Calculated properties

- tetragonal Mn3Ni(100) slab (I4/mmm), 3.5 Å thick film: PBEsol+DMFT largest lasting magnetic moment of any d shell in the paramagnetic regime 3.832 μB, largest unscreened (instantaneous) d-shell local moment 3.919 μB
- Ti8Al3 (C2/m), Zn substituting for Al (next to 12 Ti), 1 in 9: BEEF-vdW DOS near EF (about ±0.4 eV) 1.103 states/eV per atom